When Fe2ZnAl (P4/mmm, No. 123) is calculated with r2SCAN-L, the calculated Eg is 0.00 eV.
We ran MACE-MPA-0 (machine-learned potential) on Ag2Al2S3O (C2, No. 5) (remark: doubtful: the cell is unstable against strain in DFT) and found that its incompressibility is 46 GPa.
We ran MEAM (force field) on MnFe4 (I4/mmm) (remark: without LO-TO splitting) and found that its top zone-centre optical mode is 277 1/cm.
We ran HISS on Ir6Cu6Al11Ga (P1, No. 1) (middle pair) (remark: doubtful: it includes the strain energy of another functional's geometry) and found that its pair binding energy (negative = bound) is -0.168 eV.
When Nb(Zr) (14-fold site) in MgZr6N (P-1, No. 2) (1-in-18 replacement) is calculated with DFT (PBEsol), the electronic density of states near the Fermi level (within about 0.4 eV) is 0.974 states/eV per atom.
When SrIrSi (P4/nmm, No. 129) is calculated with MACE-MPA-0 (machine-learned potential) (remark: doubtful: it relaxed to a cell whose proportions differ from the given one's by over 8%), the polycrystalline shear modulus in the Voigt-Reuss-Hill approximation is 35.14 GPa, the Hill Young's modulus EH is 81.23 GPa, the elastic stiffness constant C11 is 156.6 GPa, the elastic stiffness constant C12 is 41.22 GPa, the elastic stiffness constant C13 is 17.97 GPa and the elastic stiffness constant C33 is 24.46 GPa.
We ran r2SCAN meta-GGA on Al(Cd) (site 4 of 4) in Cd6SeTe5 (R3, No. 146) (1-in-12 replacement) and found that its lattice parameter along the a axis is 7.974 Å, its lattice parameter c is 22.39 Å, its avg. dopant–NN distance (4 neighbors) is 2.666 Å and its relative change in mean atomic volume is 0.037 %.
We ran r2SCAN+rVV10 on Sn2PtSe6 (C2/m, No. 12) and found that its calculated Eg is 0.71 eV.
We ran DFT (PBEsol) on MgAuAg3 (Cmcm, No. 63) and found that its elastic Debye temperature θD is 241.3 K.
We ran HSE12s on a sheet of TaSe2H (R3m) (3 layers) (remark: doubtful) and found that its ionization potential is 6.15 eV.
When Pd(Mg) in antifluorite Mg2C (1-in-32 replacement) is calculated with DFT (PBEsol) (remark: doubtful), the ΔE_sub is 1.63 eV.
When BaAuIn2Ge (I4mm, No. 107) is calculated with DFT (PBEsol), the calculated Eg is 0.00 eV.
When neutral V(Ni) in Pd3NiSe4 (P42/m, No. 84) (cell size N_atoms = 32) is calculated with r2SCAN+rVV10 (remark: doubtful: the average over energy may be far from the value at the Fermi level itself, and can even change the other way), the electronic density of states near the Fermi level (within about 0.4 eV) is 0.405 states/eV per atom.
When Rb3K2CuAsP (R3m) is calculated with GAM, the polycrystalline shear wave velocity is 1.517 km s⁻¹ and the elastic Debye temperature θD is 155.0 K.
We ran DFT-LDA on a MgSn2(110) slab (C2/m, No. 12) (d_slab = 12.3 Å) and found that its workfunction is 3.87 eV.
When Co2Cu2Al (R-3m, No. 166) is calculated with r2SCAN meta-GGA (remark: doubtful: a missing or small moment may come from starting with too little spin, or none), the lattice parameter along the a axis is 2.558 Å and the lattice parameter c is 29.81 Å.
We ran HSEsol on an InGaAl3Sb5(010) slab (Imm2, No. 44) (d_slab = 4.4 Å) and found that its calculated Eg is 1.65 eV.
We ran HISS on Pt(Si) in AlB2-type YSi2 (1-in-16 replacement) and found that its electronic density of states near the Fermi level (within about 0.4 eV) is 0.362 states/eV per atom.
We ran MS-B86bl on neutral Mg(i) in MgNiSi (P4/nmm, No. 129) (48-atom simulation cell, with respect to the elemental phases) (remark: doubtful: it includes the strain energy of another functional's geometry) and found that its ΔEf is 1.35 eV.
When a Mo4Cr(110) slab (I4/m, No. 87) (d_slab = 14.6 Å) is calculated with r2SCAN+rVV10, the surface energy σ is 3.67 J/m2.
When the (100) surface of NiAg2Cu4 (I4mm) (4.1 Å film) is calculated with DFT-LDA, the magnetic moment is 0.06 μ_B/atom.
When Ni18Al4GaSi (I4/mmm, No. 139) is calculated with PBEsol+DMFT, the largest lasting magnetic moment of any d shell in the paramagnetic regime is 0.153 Bohr magnetons, the largest instantaneous d-shell magnetic moment is 1.007 Bohr magnetons and the quasi-particle mass in units of the bare band mass is 1.629.
When Hg(Ag) in La2AgP2O (C2/m, No. 12) (1-in-6 replacement) is calculated with r2SCAN meta-GGA, the ΔE_sub is 0.85 eV.
When a (100) film of CaNi2Ga2 (about 8 Å thick, with Li for the outermost Ca) is calculated with HSE06 hybrid DFT, the calculated Eg is 0.00 eV.
When Ag(Cu) (12-fold site) in Hf3Cu4Si2 (P-62m, No. 189) (1-in-12 replacement) is calculated with HISS, the electronic density of states near the Fermi level (within about 0.4 eV) is 0.248 states/eV per atom.
When In5GaAl3As9 (P1, No. 1) (middle pair) is calculated with HSE06 hybrid DFT, the calculated largest Eg near the Fermi energy is 1.111 eV and the calculated electronic gap between occupied and empty levels is 1.111 eV.
We ran HSE06 hybrid DFT on Be4ZnCd3S2Te6 (Fmm2, No. 42) and found that its ρ_calc is 5.223 g/cm3, its average nearest-neighbour interatomic distance is 2.477 Å, its lattice parameter along the a axis is 8.167 Å, its unit-cell edge length b is 8.251 Å, its lattice parameter c is 23.94 Å and its average distance d_avg from Cd to the 4 nearest atoms is 2.744 Å.
When CaMg14Hf (P-6m2, No. 187) is calculated with r2SCAN meta-GGA, the electronic density of states near the Fermi level (within about 0.4 eV) is 0.520 states/eV per atom.
We ran r2SCAN meta-GGA on neutral H(i) in Mo12Ir2PtAl (Pmm2, No. 25) (cell size N_atoms = 32) and found that its maximum atomic displacement in the host lattice is 0.136 Å.
When neutral Te(i) in Sc3Sb2Te (P63/mmc, No. 194) (cell size N_atoms = 48) is calculated with DFT (PBEsol), the electronic density of states near the Fermi level (within about 0.4 eV) is 0.413 states/eV per atom.
When the (010) surface of BeZnTe2 (Pmc21) (14.3 Å film) is calculated with HSE03, the calculated Eg is 2.43 eV.
When a Si2CSn(100) slab (Fmm2, No. 42) (d_slab = 9.2 Å) is calculated with HISS, the calculated Eg is 1.39 eV.